HSE06 predicts that the F_O–F_O complex in monoclinic ZrO2 (charge +1, spin 1/2, on the O site with 3 Zr at a mean 2.09 Å and the O site with 3 Zr at a mean 2.09 Å, about C1 symmetry, nucleus: Zr with 7 O at 2.05 to 2.25 Å, 3.34 Å from the atom with the most spin) (remark: hardly checked against measurements for such a metal; the orbital term is left out, and may be large; the isotropic part lacks core polarization) has an anisotropic component (A∥ − A_iso)/2 of the ⁹¹Zr hyperfine tensor of 0.90 MHz.